{"compound": "monoclinic zirconium oxide", "system": "complex formed by chlorine on the oxygen site and fluorine on the oxygen site, charge +1, spin 1/2, on the O site with 3 Zr at a mean 2.09 Å and the O site with 3 Zr at a mean 2.09 Å, about C1 symmetry, nucleus: Zr with 5 O at 2.11 to 2.21 Å, 1 F at 2.30 Å and 1 Cl at 2.45 Å, with the most spin", "method": "PBEsol on HSE06 geometries", "remark": "hardly checked against measurements for such a metal; the orbital term is left out, and may be large; the isotropic part lacks core polarization", "b(⁹¹Zr) (axial hf coupling, A∥ = a + 2b) [MHz]": 10.4}